Cl-terminated Si(001)-(2×1), reaction SiH4(g) + Cl* → H* + SiH3Cl(g) (exchange with a surface group; the two bonds swap partners) at a surface Si atom, 2.36 nm² slab cell
functional: HSE06-D3(BJ)//r2SCAN+rVV10
remark: not checked against measurements
activation barrier (from the adsorbed state): 1.53 eV
transition-state energy (relative to the separated reactants): 1.36 eV
reverse barrier (from the adsorbed products): 1.35 eV

methylated amorphous SiO₂ with 2.8 × 10¹⁴ Si-CH₃/cm² and 1.4 × 10¹⁴ OH/cm² (SiOCH model), reaction BuCCH → C6H9* + H* (by C-H scission, opening one of the surface's Si-O bonds; BuCCH = 1-hexyne), lateral cell area: 1.45 nm²
functional: optB88-vdW//r2SCAN+rVV10
remark: r2SCAN+rVV10 missed its lab check on barriers; one patch of a glass that a learned potential made; the slab may have a lower form
activation barrier (from the adsorbed state): 2.57 eV
transition-state energy (relative to the separated reactants): 1.59 eV

otherwise H-terminated 4H-SiC(112̄0), reaction C2H4(g) → C2H4* (addition to dangling bonds; one C atom bonds to each site) at two top atoms that surface each other across a trough (bare Si and bare C), 1.07 nm² slab cell
functional: r2SCAN+rVV10
remark: this method missed its lab check on barriers; no saddle was found
activation barrier (from the start of the path): 0.00 eV

clean Si(001)-(2×1), reaction H2O(g) → OH* + H* (dissociative adsorption) at neighbouring atoms of two dimers in one row (bare Ge and bare Ge), 2.36 nm² slab cell
functional: HSE06-D3(BJ)//r2SCAN+rVV10
remark: r2SCAN+rVV10 missed its lab check on barriers; a state with two lone dangling bonds may have a lower, spin-polarized form; the adsorbed state is at another site
activation barrier (from the adsorbed state): 1.22 eV

amorphous Si₃N₄ film surface with NH₂ and NH site densities of 4.3 and 4.3 nm⁻², respectively, reaction N-H* + SiH2I2 → N-SiH2I* + HI, lateral cell area: 1.16 nm²
functional: r2SCAN+rVV10
remark: this method missed its lab check on barriers; its edge-sharing tetrahedra may be unusually reactive; one patch of a glass that a learned potential made; the adsorbed molecule has a nearly broken bond; the slab has a lower form
activation barrier (from the adsorbed state): 0.44 eV

AlN(0001) with 3/4 ML NH₂ and 1/4 ML NH₃ on the top-layer Al atoms, reaction RuCpEt(CO)2 → Ru(C5H5)Et(CO)* + CO (RuCpEt(CO)2 = dicarbonyl(cyclopentadienyl)(ethyl)ruthenium), lateral cell area: 1.00 nm²
functional: HSE06-D3(BJ)//r2SCAN+rVV10
remark: r2SCAN+rVV10 missed its lab check on barriers; a lower path may exist; the polar slab has an unscreened field
activation barrier (from the adsorbed state): 2.18 eV
transition-state energy (relative to the separated reactants): 1.53 eV

amorphous silicon oxyfluoride (SiOF) whose F atomic fraction is 7% (represented by Si₃₆F₈O₆₈), reaction Si-O + NH3 → Si-NH2 + H-O of one molecule with one Si-O bond, one representative site, d(Si–O) = 1.62 Å, ∠Si–O–Si = 142°, attacked Si bound to 4 O, leaving O to 2 Si
functional: PBE0-D3(BJ) on r2SCAN+rVV10 geometries
remark: barely checked against measurements; the glass is a bond-switching model; other bonds change too; probably about 0.2 eV too low, to judge by coupled cluster on molecules; includes the molecule's move from another atom, where it may react more easily
activation barrier (from the molecule's lowest state beside the bond): 1.80 eV

hydroxylated MgO(111), with 13.1 bridging OH per nm², reaction O-H* + MgCp2 → O-Mg(C5H5)* + CpH (first ligand exchange), 0.91 nm² cell
functional: ωB97M-V//r2SCAN+rVV10
remark: r2SCAN+rVV10 missed its lab check on barriers; a higher saddle may lie on the way; crowded by its periodic images
activation barrier (from the adsorbed state): 1.05 eV
transition-state energy (relative to the separated reactants): -0.45 eV
reverse barrier (from the adsorbed products): 0.84 eV
overall barrier (largest rise from any state to a later one, desorption included): 1.05 eV

pristine TiN(100), reaction Mo(PhEt)2 → C16H19Mo* + H* (by C-H scission, on the surface's metal atoms; Mo(PhEt)2 = bis(ethylbenzene)molybdenum) at a full inhibitor layer of butanethiol (bound by BuSH → C4H9S* + ½ H2; 5.6 per nm²), lateral cell area: 1.78 nm²
functional: r2SCAN+rVV10
remark: not checked against measurements; from a constrained structure, not a true saddle; its electronic state is in doubt; the inhibitors move aside, over an unknown barrier; the reference layer relaxed to a lower form
activation barrier (from the adsorbed state): 4.60 eV

a-HfO₂ slab with 6.7 surface OH per nm², reaction O-H* + Hf(MeCp)2Me2 → O-Hf(MeCp)Me2* + MeCpH (Hf(MeCp)2Me2 = dimethylbis(methylcyclopentadienyl)hafnium) at a full inhibitor layer of aniline (bound by aniline + OH* → C6H6N* + H2O; 4.2 per nm²), lateral cell area: 1.19 nm²
functional: HSE06-D3(BJ)//r2SCAN+rVV10
remark: not checked against measurements; crowded by its periodic images; from a constrained structure, not a true saddle; one patch of a glass that a learned potential made
activation barrier (from the adsorbed state): 6.77 eV

clean Ge(001)-2×1, reaction Ge2H6(g) → Ge2H5* + H* (dissociative adsorption) at the two atoms of one dimer (bare Ge and bare Ge), 2.56 nm² cell
functional: r2SCAN+rVV10
remark: this method missed its lab check on barriers
activation barrier (from the adsorbed state): 0.56 eV
transition-state energy (relative to the separated reactants): -0.05 eV
reverse barrier: 1.94 eV
overall barrier (largest rise from any state to a later one): 0.56 eV

amorphous hydrogenated silicon carbonitride (a-SiCN:H) containing 21 at.% hydrogen (Si₄₆N₃₂C₂₆H₂₈ model), reaction Si-N + HF → Si-F + H-N of one molecule with one Si-N bond, for the bond with the lowest-energy transition state found
functional: rev-vdW-DF2 on r2SCAN+rVV10 geometries
remark: barely checked against measurements; the glass is a bond-switching model; this glass's gap and easiest reactions may be those of defects; probably about 0.2 eV too low, to judge by coupled cluster on molecules
activation barrier (from the molecule's lowest state beside the bond): 0.23 eV

hydroxylated m-ZrO₂(1̄11) with 4.5 × 10¹⁴ bridging OH/cm², reaction O-H* + Ru(EtCp)2 → O-Ru(EtCp)* + EtCpH (Ru(EtCp)2 = bis(ethylcyclopentadienyl)ruthenium), lateral cell area: 1.33 nm²
functional: HSE06-D3(BJ)//r2SCAN+rVV10
remark: r2SCAN+rVV10 missed its lab check on barriers
activation barrier (from the adsorbed state): 2.10 eV
transition-state energy (relative to the separated reactants): 0.78 eV

GaAs(100)-(2×2), ending in As dimers with one H each, etch step *AsH + HCl(g) → Cl (on 2 Ga) + *AsH-H (HCl splitting its H-Cl bond), lateral cell area of 1.28 nm²
functional: RPBE//r2SCAN+rVV10
remark: not checked against measurements
activation barrier (from the adsorbed state): 0.90 eV
transition-state energy (relative to the separated reactants): 0.97 eV
reverse barrier: 1.34 eV
overall barrier (largest rise from any state to a later one): 0.97 eV

a-Al₂O₃ slab with 7.2 surface OH per nm², reaction O-H* + GeH4 → O-GeH3* + H2, lateral cell area: 1.11 nm²
functional: HSE06-D3(BJ)//r2SCAN+rVV10
remark: r2SCAN+rVV10 missed its lab check on barriers; a higher saddle may lie on the way; a lower path may exist; includes a surface proton's move; one patch of a glass that a learned potential made; other bonds change too; the slab has a lower form
activation barrier (from the adsorbed state): 1.72 eV

fluorinated bixbyite In2O3(111), with 3.4 F per nm², ligand transfer F* + Si(CH3)3(NMe2) → NMe2* + SiF(CH3)3, which hands NMe2 to a top In atom (originally bonded to 3 O and 3 F), 1.78 nm² cell
functional: r2SCAN+rVV10
remark: this method missed its lab check on barriers; a higher saddle may lie on the way; the barrier may be largely the molecule's release from another site
activation barrier (from the adsorbed state): 1.78 eV
transition-state energy (relative to the separated reactants): 0.73 eV
reverse barrier (from the adsorbed products): 0.50 eV